Relaxed structures from a DFT study of NiCl adsorbed on Al/Ni-terminated NiAl(110) precovered with 7.5 Cl per nm²

They can include metastable forms and reference structures, such as a clean host or a free molecule. Learned potentials proposed many of the starting structures, and made any amorphous part.

A slab (Al32Cl8Ni33), relaxed in rev-vdW-DF2 with the first 32 atoms held:
73
Lattice="9.9787 0 0 -3.3262 9.408 0 0 0 22.5" pbc="T T F"
Ni 0 0 6
Al 2.495 0 6
Ni 4.989 0 6
Al 7.484 0 6
Al -0.832 2.352 6
Ni 1.663 2.352 6
Al 4.158 2.352 6
Ni 6.652 2.352 6
Ni -1.663 4.704 6
Al 0.832 4.704 6
Ni 3.326 4.704 6
Al 5.821 4.704 6
Al -2.495 7.056 6
Ni 0 7.056 6
Al 2.495 7.056 6
Ni 4.989 7.056 6
Al 0.832 1.176 8.037
Ni 3.326 1.176 8.037
Al 5.821 1.176 8.037
Ni 8.316 1.176 8.037
Ni 0 3.528 8.037
Al 2.495 3.528 8.037
Ni 4.989 3.528 8.037
Al 7.484 3.528 8.037
Al -0.832 5.88 8.037
Ni 1.663 5.88 8.037
Al 4.158 5.88 8.037
Ni 6.653 5.88 8.037
Ni -1.663 8.232 8.037
Al 0.832 8.232 8.037
Ni 3.326 8.232 8.037
Al 5.821 8.232 8.037
Al 2.504 0.011 10.029
Al 7.489 0.009 10.016
Al 4.141 2.347 9.987
Ni 6.672 2.339 10.045
Al 9.141 2.345 10.016
Al 0.811 4.703 10.006
Al 5.82 4.721 9.987
Al 7.477 7.043 10.029
Al 2.489 7.075 10.006
Ni 1.637 2.357 10.147
Ni 3.312 4.714 10.072
Ni 4.976 7.08 10.147
Ni -3.3 9.39 10.15
Ni 4.986 0.031 10.156
Ni 8.285 4.697 10.157
Ni 0.003 7.054 10.16
Ni 4.892 3.597 11.828
Ni 3.391 1.195 11.924
Ni 8.27 1.209 11.922
Ni 0.037 3.486 11.898
Ni 6.656 5.813 11.924
Ni 1.613 5.915 11.876
Ni 3.378 8.211 11.898
Ni -1.717 8.27 11.902
Al 5.825 1.209 12.231
Al 2.499 3.534 12.207
Al 7.453 3.513 12.232
Al -0.847 5.875 12.243
Al 4.154 5.875 12.207
Al 0.831 8.248 12.242
Al 0.833 1.176 12.256
Al 5.822 8.232 12.256
Ni 5.831 2.933 13.784
Cl 9.141 0.593 14.004
Cl 2.373 1.743 14.015
Cl -0.734 4.207 13.982
Cl 2.555 5.25 13.959
Cl 5.802 6.591 14.015
Cl -0.837 7.649 13.988
Cl 2.443 8.699 13.982
Cl 6.074 2.766 15.834

A slab (Al32Cl8Ni33), relaxed in rev-vdW-DF2 with the first 32 atoms held:
73
Lattice="9.9787 0 0 -3.3262 9.408 0 0 0 22.5" pbc="T T F"
Ni 0 0 6
Al 2.495 0 6
Ni 4.989 0 6
Al 7.484 0 6
Al -0.832 2.352 6
Ni 1.663 2.352 6
Al 4.158 2.352 6
Ni 6.652 2.352 6
Ni -1.663 4.704 6
Al 0.832 4.704 6
Ni 3.326 4.704 6
Al 5.821 4.704 6
Al -2.495 7.056 6
Ni 0 7.056 6
Al 2.495 7.056 6
Ni 4.989 7.056 6
Al 0.832 1.176 8.037
Ni 3.326 1.176 8.037
Al 5.821 1.176 8.037
Ni 8.316 1.176 8.037
Ni 0 3.528 8.037
Al 2.495 3.528 8.037
Ni 4.989 3.528 8.037
Al 7.484 3.528 8.037
Al -0.832 5.88 8.037
Ni 1.663 5.88 8.037
Al 4.158 5.88 8.037
Ni 6.653 5.88 8.037
Ni -1.663 8.232 8.037
Al 0.832 8.232 8.037
Ni 3.326 8.232 8.037
Al 5.821 8.232 8.037
Al 2.498 0.034 10.029
Al 4.154 2.345 10.019
Al -0.818 2.378 9.997
Al 0.835 4.708 10.006
Al 5.821 4.688 10.001
Al -2.483 7.079 10.006
Al 2.493 7.051 10.031
Al 4.122 9.355 9.968
Ni 0.01 0.011 10.087
Ni 6.624 2.321 10.089
Ni -1.641 4.729 10.086
Ni 5.002 7.02 10.14
Ni 1.663 2.362 10.157
Ni 3.323 4.696 10.163
Ni 0.018 7.108 10.172
Ni 1.646 9.4 10.208
Ni 8.317 1.073 11.762
Ni 5.043 3.485 11.913
Ni 1.645 5.878 11.918
Ni 6.619 5.912 11.861
Ni -1.629 8.272 11.9
Ni 3.252 8.282 11.936
Ni 3.421 1.154 11.953
Ni -0.01 3.514 11.964
Al 7.506 3.539 12.066
Al -0.856 5.916 12.137
Al 2.51 3.504 12.225
Al 4.154 5.906 12.237
Al 5.79 8.232 12.199
Al 0.732 1.221 12.3
Al 5.902 1.209 12.374
Al 0.831 8.235 12.424
Ni 8.588 2.244 13.664
Cl 1.138 4.734 13.863
Cl 2.567 1.827 13.967
Cl 4.516 4.389 13.981
Cl 7.726 5.495 13.957
Cl 4.14 7.657 13.973
Cl -2.695 8.747 13.964
Cl 6.697 1.576 14.596
Cl 0.719 8.113 14.6

A slab (Al32Cl8Ni33), relaxed in rev-vdW-DF2 with the first 32 atoms held:
73
Lattice="9.9787 0 0 -3.3262 9.408 0 0 0 22.5" pbc="T T F"
Ni 0 0 6
Al 2.495 0 6
Ni 4.989 0 6
Al 7.484 0 6
Al -0.832 2.352 6
Ni 1.663 2.352 6
Al 4.158 2.352 6
Ni 6.652 2.352 6
Ni -1.663 4.704 6
Al 0.832 4.704 6
Ni 3.326 4.704 6
Al 5.821 4.704 6
Al -2.495 7.056 6
Ni 0 7.056 6
Al 2.495 7.056 6
Ni 4.989 7.056 6
Al 0.832 1.176 8.037
Ni 3.326 1.176 8.037
Al 5.821 1.176 8.037
Ni 8.316 1.176 8.037
Ni 0 3.528 8.037
Al 2.495 3.528 8.037
Ni 4.989 3.528 8.037
Al 7.484 3.528 8.037
Al -0.832 5.88 8.037
Ni 1.663 5.88 8.037
Al 4.158 5.88 8.037
Ni 6.653 5.88 8.037
Ni -1.663 8.232 8.037
Al 0.832 8.232 8.037
Ni 3.326 8.232 8.037
Al 5.821 8.232 8.037
Al 2.5 -0.001 10.008
Al 4.151 2.359 10.018
Al 0.84 4.72 9.971
Al 5.838 4.691 10
Al -2.479 7.058 10.013
Al 2.503 7.071 10.023
Al 4.149 9.367 9.992
Ni 0.02 0.005 10.092
Ni 6.631 2.333 10.133
Al 9.137 2.349 10.066
Ni 1.639 2.355 10.12
Ni -1.651 4.69 10.121
Ni 3.33 4.704 10.119
Ni 5.019 7.031 10.124
Ni -0.006 7.062 10.132
Ni 5.003 0.042 10.17
Ni 8.194 1.044 11.916
Ni 3.344 1.148 11.884
Ni 5.073 3.504 11.897
Ni 0.068 3.63 11.925
Ni 1.676 5.879 11.893
Ni 6.638 5.889 11.884
Ni -1.716 8.287 11.934
Ni 3.296 8.249 11.967
Al 0.731 1.209 12.216
Al 2.551 3.505 12.177
Al 7.546 3.468 12.215
Al -0.862 5.917 12.204
Al 4.149 5.918 12.18
Al 0.87 8.227 12.174
Al 5.855 8.219 12.182
Al 5.785 1.184 12.443
Ni 9.086 2.232 13.647
Cl 2.363 1.754 13.907
Cl 4.213 4.361 13.925
Cl 0.849 4.916 13.863
Cl 7.43 5.196 13.966
Cl 4.485 7.79 14.013
Cl -0.597 7.892 13.969
Cl 5.634 1.106 14.603
Cl 9.149 1.599 15.617
